Calculated properties

C10H9ClCuN2O5 [C2/m]; r2SCAN+rVV10; d$_{NN}$(H–O) 0.97 angstrom; d$_{NN}$(H–C) 1.08 angstrom; d$_{NN}$(N–C) 1.33 angstrom; d$_{NN}$(O–Cl) 1.45 angstrom; d$_{NN}$(Cu–O) 1.92 angstrom
cubic CaYCuZn [F-43m, no. 216]; DFT (r2SCAN); per-atom electron population of the occupied Y(4d) states 2.6; occupied Y 4d band center relative to the Fermi level -1.58 eV; per-atom electron population of the occupied Cu(3d) states 9.8; occupied Cu 3d band center relative to the Fermi level -2.83 eV; per-atom electron population of the occupied Zn(3d) states 10; occupied Zn 3d band center relative to the Fermi level -7.25 eV
K3CoO3 [P63/m]; r2SCAN+U; effective DOS N$_v$ (T = 300 K) 2e+21 cm^-3; separation of the two highest valence bands in the VBM spin channel 0.00 eV; energy offset to the valence-band maximum of the other spin channel 0.61 eV
orthorhombic BaPtAl [Pnma, no. 62]; DFT (r2SCAN); mean Ba Bader volume 28.5 Å³; mean Pt Bader volume 39.2 Å³; mean Al Bader volume 14.0 Å³
CsK2NpO4 [C2/m]; r2SCAN+U; net spin moment 0.2 μB per atom
half-Heusler HoAuPb; DFT (r2SCAN); real dielectric function ε$_1$(633 nm) 13; imaginary permittivity ε″ at 633 nm 32
tetragonal Ga$_2$SnBi$_2$ [I4/mmm, no. 139]; r2SCAN+rVV10; density of states at the Fermi level with spin-orbit coupling 0.45 per eV per atom
monoclinic NaLiSnAs$_2$ [C2/m, no. 12], 119Sn Mössbauer spectrum; r2SCAN+rVV10; isomer shift at Sn nuclei (CaSnO$_3$ or SnO$_2$ standard) 1.77 mm/s; Mössbauer quadrupole splitting of tin -0.53 mm/s; principal component of the electric field gradient at the tin site 6.17 ×10²¹ V/m²; asymmetry parameter of the electric field gradient at Sn 0.51
Sc3Cu4Ge2Si2 [Immm]; DFT (r2SCAN); C$_{44}$ 82.5 GPa; C$_{55}$ 74.5 GPa; C$_{66}$ 103 GPa
tetragonal SrPd$_2$SiAs [I4mm, no. 107]; DFT (r2SCAN) (remark: metallic, and in good metals electrons carry most of the heat); κ$_{el}$ at 300 K from the Wiedemann–Franz relation 27 W/mK; K/G 2.25; longitudinal elastic wave velocity (v$_l$) 4.74 km s⁻¹; transverse speed of sound 2.51 km s⁻¹; average acoustic velocity 2.80 km s⁻¹; Debye temperature 313 K; lower limit of lattice thermal conductivity 0.76 W/mK
orthorhombic CaGd$_2$O$_4$ [Pnma, no. 62]; DFT (r2SCAN); net spin moment 0.0 μB per atom
triclinic TaS$_2$BrCl [P-1, no. 2]; r2SCAN+rVV10; hole effective mass m$_h$* at 5° from [001] 0.99 m_0; hole effective mass at 23° from the a* axis 3.9 m_0; hole effective mass at 17° from [110] 15 m_0
monoclinic Ba$_2$SrIn$_2$Bi$_4$ [C2/m, no. 12]; r2SCAN+rVV10; per-atom electron population of the occupied Ba(5p) states 6.0; occupied Ba 5p band center relative to the Fermi level -14.58 eV; per-atom electron population of the occupied In(5s) states 1.3; occupied In 5s band center relative to the Fermi level -5.61 eV; per-atom electron population of the occupied In(5p) states 1.9; per-atom electron population of the occupied Bi(6s) states 1.8
WMnIr6 [P4/mmm]; DFT (r2SCAN); C$_{11}$ 642 GPa; C$_{12}$ 114 GPa; C$_{13}$ 227 GPa; C$_{33}$ 549 GPa; C$_{44}$ 262 GPa; C$_{66}$ 145 GPa
monoclinic cobalt dioxide (CoO$_2$) [C2/m, no. 12]; r2SCAN+U+rVV10; asymptotic Curie temperature -93 K
Al2(SO4)(OH)3Cl·6H2O [C2/c]; r2SCAN+rVV10; per-atom electron population of the occupied Cl(3p) states 5.6; band center ε_3p − E$_{VBM}$ of occupied Cl states -0.40 eV; per-atom electron population of the occupied O(2p) states 5.0; band center ε_2p − E$_{VBM}$ of occupied O states -3.19 eV
TiMnRuGe [I-4m2]; DFT (r2SCAN); imaginary dielectric function ε$_2$ (interband only) at 3 eV 22; imaginary dielectric function ε$_2$ (interband only) at 5 eV 12
trigonal calcium antimonide (Ca$_3$Sb$_2$) [P-3m1, no. 164]; r2SCAN+rVV10; energy above the ground-state hull 31 meV per atom; cohesive energy per atom 3.63 eV/atom; crystallographic density D$_x$ 3.62 g/cm³; energy of formation including the spin-orbit interaction -1.187 eV/atom [measured: formation enthalpy -728 kJ/mol (La2O3 type (D5_2), 298 K)]
monoclinic C$_6$H$_6$CdN$_8$O$_4$ [C2/c, no. 15]; r2SCAN+rVV10; computed VBM–CBM gap 4.4 eV
monoclinic KBiGeO$_4$ [P2$_1$/m, no. 11]; DFT (r2SCAN); d$_{NN}$(Ge–O) 1.73 angstrom; d$_{NN}$(Bi–O) 2.14 angstrom; d$_{NN}$(K–O) 2.63 angstrom
K5NaO2Br2 [Amm2]; r2SCAN+rVV10; electron effective mass along [100] 0.39 m_0; effective mass of electrons along the crystallographic c axis 0.40 m_0; electron effective mass along b 0.40 m_0
orthorhombic Sr$_2$Pt$_2$Ag [Immm, no. 71]; DFT (r2SCAN); volume per atom 24 Å3/atom
triclinic MgV$_4$O$_{10}$ [P-1, no. 2]; r2SCAN+U; hole mass 34° off the (010) normal 1.7 m_0; hole effective mass m$_h$* at 7° from [001] 3.7 m_0
trigonal KSrCrCl$_6$ [P-31c, no. 163]; r2SCAN+U+rVV10 shifted to the HSE06 gap; ordinary index n$_o$ at 589 nm (E ⊥ c) 1.74; index of refraction for c-polarized light (589 nm) 1.72
CaCrF5 [C2/c]; r2SCAN+U; C$_{11}$ 194 GPa; C$_{12}$ 19.2 GPa; C$_{13}$ 61.4 GPa; C$_{22}$ 148 GPa; C$_{23}$ 50.8 GPa; C$_{33}$ 132 GPa
hexagonal Ba$_2$NiCuSb$_2$ [P-6m2, no. 187]; r2SCAN+rVV10; d$_{NN}$(Cu–Sb) 2.58 angstrom; d$_{NN}$(Ni–Sb) 2.58 angstrom; d$_{NN}$(Ba–Ni) 3.53 angstrom
C5H18Cl3N5O3RuS [P21]; r2SCAN+rVV10; mean Bader charge on ruthenium atoms 1.16 e; mean Bader charge on carbon atoms 0.23 e; mean Bader charge on oxygen atoms -1.28 e; mean Bader charge on nitrogen atoms -1.17 e; mean Bader charge on hydrogen atoms 0.38 e; mean Bader charge on sulfur atoms 2.20 e
monoclinic Sr$_2$PaVS$_6$ [P2$_1$/c, no. 14]; DFT (r2SCAN); effective DOS N$_v$ (T = 300 K) 1.1e+20 cm^-3; separation of the two highest valence bands in the VBM spin channel 0.00 eV; energy offset to the valence-band maximum of the other spin channel 0.87 eV
rhombohedral Ca$_2$Rh$_3$Al [R-3m, no. 166]; DFT (r2SCAN); imaginary dielectric function ε$_2$ (interband only) at 0.5 eV 58; imaginary dielectric function ε$_2$ (interband only) at 0.75 eV 49; imaginary dielectric function ε$_2$ (interband only) at 1 eV 42; imaginary dielectric function ε$_2$ (interband only) at 1.25 eV 34; imaginary dielectric function ε$_2$ (interband only) at 1.5 eV 23; imaginary dielectric function ε$_2$ (interband only) at 2 eV 20
La6Si2Sb [Immm]; DFT (r2SCAN); volume per atom 31 Å3/atom
Pt2TeSe3 [C2/m]; r2SCAN+rVV10; K/G 1.86; longitudinal elastic wave velocity (v$_l$) 2.72 km s⁻¹; transverse speed of sound 1.52 km s⁻¹; average acoustic velocity 1.70 km s⁻¹; Debye temperature 175 K; lower limit of lattice thermal conductivity 0.38 W/mK
AmBrCl [Pnma]; hybrid DFT (HSE06); computed smallest direct band-gap energy E$_g$,dir 2.31 eV; computed band-gap energy (incl. SOC) 1.73 eV